Computed values

r2SCAN+rVV10 gives CsSc4As2Te3 in P-6m2 a bulk modulus B_0 of 58 GPa.
r2SCAN predicts that Lu9Ca2LiNa3CsO18 in #8 has a modulus of rigidity (G) of 30 GPa and a Young's modulus (Y) of 79 GPa.
r2SCAN gives the ordered Mg0.75Zn1.25PtO4(201) surface in #35 an E_surf of 1.39 J/m2.
r2SCAN+rVV10 gives Pd8GeTe in #81 a magnetization M of 0.00 Bohr magnetons per atom.
r2SCAN+rVV10 predicts that TaAgS2 in #186 has a bulk modulus B_0 of 111 GPa.
r2SCAN gives MgLiBN2 in #119 a magnetization M of 0.00 Bohr magnetons per atom.
PBEsol predicts that K3LaIrO6 in R-3c has a D_calc of 4.92 g/cm³ and an E_hull (compound itself excluded from the hull) of 25 meV per atom.
r2SCAN+rVV10 gives Ti8YSr11O28 in #8 a modulus of rigidity (G) of 85 GPa and a Young's modulus (Y) of 215 GPa.